DFT results

formula, symmetry, system, theory, remark, result
interstitial O near the interface of amorphous SiO2 on amorphous InGaZnO4, -, "1.1 Å into the amorphous InGaZnO4 from interface 2, bonded to 3 In at charge +2, bonded to 1 Ga + 2 Zn at charge -2, Fermi level at the VBM of amorphous InGaZnO4, against O2 molecules", r2SCAN, one site in one model; not converged with the cell's size; not checked against measurements, defect formation energy in charge state -2 2.62 eV
β-Si3N4(0001) with NH2 and NH coverages of 6.0 and 6.0 nm⁻², -, "band of the scissor of NH2 bonded to two Si (one mode per cell) at the reacting site before the step N-MoF5* + N2H4 → N-MoF4(NHNH2)* + HF (earlier: MoF6 binds at N-H and loses F as HF; one surface proton had also moved), cell covering 1.5 square nanometres", PBEsol, such values missed their lab check in r2SCAN+rVV10, harmonic normal-mode frequency 1530 cm-1
a-HfO2 (6.7 OH/nm²), -, "reaction [C2H5O]* + Hf(NMe2)4 → NMe2* + [C2H5O]Hf(NMe2)3 (Hf(NMe2)4 = tetrakis(dimethylamido)hafnium) at a full inhibitor layer of ethanol (bound by EtOH + OH* → C2H5O* + H2O; 5.9 per nm²), less one molecule per cell,, cell footprint 1.19 nm²", optB88-vdW//r2SCAN+rVV10, not checked against measurements; a higher saddle may lie on the way; an unconfirmed saddle; one patch of a glass that a learned potential made, ETS − E(separated reactants) 1.15 eV; barrier height measured from the adsorbed state 2.25 eV
HCHO* dissociation to HCO* + H* on Ni-terminated δ-Ni2Si(100) (cell axes ordered b < a < c), -, -, optB88-vdW//rev-vdW-DF2, the same calculation in rev-vdW-DF2 missed its lab check, "activation energy from the adsorbed reactant 0.40 eV; transition-state level on the energy profile, with the gas-phase reactant as zero -0.69 eV"
alpha-Al2O3, -, "Ir_{Al}, lowest-energy structure taken separately for each charge", DD-r2SCAN, not checked against measurements, "lowest principal elastic dipole moment at charge 0 (positive sign: defect expands the lattice) 11.1 eV; intermediate eigenvalue of the elastic dipole tensor in charge state 0 (positive for lattice expansion) 12.1 eV; P1 in the 0 charge state (elastic dipole principal values ordered P1 ≥ P2 ≥ P3, positive for dilatation of the crystal) 12.1 eV"
CH3NH2 adsorbed on Si-terminated IrSi(011) (axes b < a < c), -, -, RPBE//rev-vdW-DF2, the same calculation in rev-vdW-DF2 missed its lab check, "adsorbate binding energy (negative = attractive) -0.93 eV; formation energy taking CH4(g), NH3(g) and H2(g) as reference states 0.23 eV"
substitutional Ti at a top-layer Si site of the Si-terminated TaSi2(10-12) surface, -, -, rev-vdW-DF2, this method missed its lab check on pure metals, "substitutional formation energy E_form (Ti supplied by solid titanium, Si removed to solid silicon) 1.19 eV; energy of segregation from the corresponding site 4.2 Å deep to this site (negative if favorable) 0.27 eV"
diamond cubic Si, Fd-3m, "N on Si's site next to S on Si's site, charge +1, atom: S with 3 Si at 2.31 Å, part of the defect", PBEsol ΔSCF on r2SCAN geometries, "such values missed their lab check, which had only other elements; one k-point can split like atoms by about 0.3 eV; less sure, as charge may have moved towards the hole", S 2p binding energy minus that of sulfur substituting for silicon in charge state 0 0.41 eV
Zn-doped polar orthorhombic Hf0.5Zr0.5O2 (Pca2₁) with Zn on 3.12% of cation sites and charge-compensating vacancies on 1.56% of O sites, -, "fully relaxed, single Zr16Hf15ZnO63 SQS", r2SCAN+rVV10, not checked against measurements, a lattice parameter 5.243 angstrom; cell parameter b 5.038 angstrom; cell parameter c 5.076 angstrom
CCCHCHCHCHCHO adsorbed on Cu(111), -, -, rev-vdW-DF2, -, "q_Bader(ads) -1.25 e; work-function difference between the surface with and without the adsorbate, one adsorbate per 0.9 nm² -0.62 eV; highest harmonic wavenumber of the adsorbate 3082 cm-1"
reaction in which H2O2 in water oxidizes the germanium–tin bond of the GeSn model cluster GeH3-SnH3, -, "3 extra explicit waters, c(etchant) = 1 mol/L, oxidation in one step", r2SCAN-D4/SMD//B3LYP-D4, this method missed its lab check; the change with temperature is unreliable, log10 of the per-bond transition state theory rate in s⁻¹ at 80 °C in 1 M etchant -6.2
monoclinic (P21/c) Hf0.5Zr0.5O2 with Ta on 3.12% of the cation sites and N on 1.56% of the anion sites, -, "stress-free, one quasi-random Zr16Hf15TaO63N cell", r2SCAN+rVV10, not checked against measurements, relative energy with respect to the ferroelectric Pca2_1 phase -41.3 meV per formula unit
gas-phase dissociative ionization e⁻ + isoprene → CH2CHCCH2⁺ + CH3 + 2 e⁻, -, "parent molecule: 2-methyl-1,3-butadiene", CCSD(T)//ωB97X-D3(BJ), -, thermodynamic threshold energy at 0 K 11.44 eV
w-ZnO:Sr with Sr at 4.17% of cation sites, -, "fully relaxed, single Zn46Sr2O48 SQS", HSE06, this method missed its lab check, calculated bandgap energy (counting any defect levels) 2.6 eV
clean (110) surface of tungsten, -, "reaction [C5H7O2]* + Zr(NMe2)4 → NMe2* + [C5H7O2]Zr(NMe2)3* (Zr(NMe2)4 = tetrakis(dimethylamido)zirconium) at a full inhibitor layer of acetylacetone (enol) (bound by Hacac → C5H7O2* + ½ H2; 2.7 per nm²), cell footprint 1.48 nm²", optB88-vdW//r2SCAN+rVV10, not checked against measurements; a higher saddle may lie on the way, ETS − E(separated reactants) 2.06 eV; barrier height measured from the adsorbed state 3.00 eV
C2H4 adsorbed on bare AlN(10-10), -, "coverage 1.08 per nm², intact", HSE06-D3//r2SCAN+rVV10, not checked against measurements, "electronic adsorption energy ΔE_ads, exothermic negative -1.90 eV"
gas-phase dissociative electron attachment e⁻ + InH(NEtMe) → In(NEtMe) + H⁻, -, -, CCSD(T)//ωB97X-D3(BJ), not checked against measurements, thermodynamic threshold energy at 0 K 0.30 eV
the aqueous oxidation of the Si-Si bond of Si(AsH2)(SiH3)(OH)-SiH3 (a cluster model of silicon with arsenic) by peracetic acid, -, "3 further explicit waters, etchant at 1 mol/L, multistep oxidation", PBE0-D3(BJ)/SMD//B3LYP-D4, this method missed its lab check; the change with temperature is unreliable, log10 of the per-bond transition state theory rate in s⁻¹ at 80 °C in 1 M etchant -0.1
gas-phase reaction SnBr → Sn + Br, -, -, ωB97M(2)//PBE0-D3(BJ), spin-orbit coupling is treated only roughly, ΔH_diss(298 K) of the bond 311.0 kJ mol⁻¹
TiF4···SiCl2 reactant complex on the gas-phase insertion pathway to Ti(SiCl2F)F3, -, multiplicity: singlet, r2SCAN-D4//ωB97X-D3(BJ), not checked against measurements, 298 K enthalpy referenced to the isolated reactants -42.4 kJ mol⁻¹
amorphous SiO2 with 4.1 OH per nm², -, "reaction [C5H13O2Si]* + Mo(cht)(CO)3 → [C5H13O2Si]Mo(cht)(CO)2* + CO (Mo(cht)(CO)3 = tricarbonyl(cycloheptatriene)molybdenum) at a full inhibitor layer of trimethoxy(propyl)silane (bound by Si(nPr)(OMe)3 + H* → SiC5H13O2* + CH4O; 2.8 per nm²), less one molecule per cell,, 1.45 nm² cell, gas at 10 Pa", transition-state theory on ωB97M-V//r2SCAN+rVV10, "not checked against measurements; from a constrained structure, not a true saddle; one patch of a glass that a learned potential made; the constraint may raise the top; the slab has a lower form; with estimated vibrations", log10(k/s⁻¹) from the adsorbed state at 250 °C -6.0
β-ZrF4 (100) facet, -, "reaction Zr* + F* + HCl(g) → ZrCl* + HF(g) at a top Zr atom (originally bonded to 6 F), simulation cell with a 1.54 nm² cross-section parallel to the surface", r2SCAN+rVV10, not checked against measurements, ΔE of ligand uptake 0.26 eV
"loss of one H atom from adsorbed CHCHCHCHCC to the Mo(111) surface, leaving CCHCHCHCC* and H*", -, -, rev-vdW-DF2, not checked against measurements, ΔE of reaction with adsorbates at infinite separation -0.65 eV
"surface reaction CH2NC(CH2)N_ads → CH2CN_ads + CH2N_ads on NiSi2(111), Si termination", -, -, RPBE//rev-vdW-DF2, not checked against measurements, ΔE of reaction with adsorbates at infinite separation 0.06 eV
polar orthorhombic (Pca21) HfO2 with Sc on 6.25% of the cation sites and compensating vacancies on 1.56% of the O sites, -, "(111) film at +1% biaxial strain, one quasi-random Hf30Sc2O63 cell", r2SCAN+rVV10, -, average Bader charge of Sc 2.12 e; average Bader charge of Hf 2.73 e; average Bader charge of O -1.37 e
amorphous In-Ga mixed oxide with a molar In-to-Ga ratio of 1:2, -, "Ga atom (bonded to 4 O; 2.40 Å from the defect) at an O vacancy (charge +2; the missing O was bonded to 2 In and 2 Ga; nearest metals In at 2.1 Å, Ga at 2.4 Å, Ga at 2.5 Å, In at 2.5 Å and Ga at 3.6 Å)", LAK on r2SCAN geometries, such values missed their lab check; a learned potential made the glass, C_Q(⁷¹Ga) 32.6 MHz
*CH2NC(CH3)NC + *O → *CHNC(CH3)NC + *OH on Ni(111), -, -, harmonic transition-state theory on rev-vdW-DF2, this method missed its lab check on barriers, log10 of the forward reaction rate per site in s⁻¹ at unit coverages and 200 °C 1.9; log10 of the forward reaction rate per site in s⁻¹ at unit coverages and 300 °C 3.8; log10 of the forward reaction rate per site in s⁻¹ at unit coverages and 400 °C 5.2; log10 of the backward rate constant in site⁻¹ s⁻¹ at 300 °C and unit coverages 3.9
the gas-phase reaction Mo(NtBu)2Cl2 → Mo(NtBu)2Cl + Cl, -, -, r2SCAN-D4//PBE0-D3(BJ), -, ΔH_diss(298 K) of the bond 421.1 kJ mol⁻¹
gaseous HfF4(NHMe2), -, name: (dimethylamine)tetrafluorohafnium, binary-encounter-Bethe (BEB) theory on Hartree-Fock orbitals with an ωB97M-V threshold, not checked against measurements; Hartree-Fock's electronic state may differ from DFT's, ⟨σ_ion v⟩ for Maxwellian electrons at kT_e = 2 eV 6.3e-17 m³/s; ⟨σ_ion v⟩ for Maxwellian electrons at kT_e = 3 eV 8.1e-16 m³/s; ⟨σ_ion v⟩ for Maxwellian electrons at kT_e = 5 eV 8.3e-15 m³/s; ⟨σ_ion v⟩ for Maxwellian electrons at kT_e = 10 eV 6.2e-14 m³/s
w-Al0.75Sc0.25N:Y with Y at 8.33% of cation sites, -, "(0001) film, -3% epitaxial strain, one Al32Sc12Y4N48 SQS supercell, single-domain state", PBEsol, not checked against measurements, "e33 1.69 C m⁻²; e31 -0.80 C m⁻²; e15 -0.54 C m⁻²; piezoelectric stress constant e31,f of a clamped thin film -1.65 C m⁻²"
gaseous LuCl, -, name: lutetium monochloride, r2SCAN-D4//ωB97X-D3(BJ), "not checked against measurements; includes a large, rough spin-orbit shift", vertical EA 0.55 eV
gas-phase dissociative ionization e⁻ + Nb(NtBu)F2 → Nb(NtBu)F + F⁺ + 2 e⁻, -, -, ωB97M-V//ωB97X-D3(BJ), not checked against measurements, thermodynamic threshold energy at 0 K 23.88 eV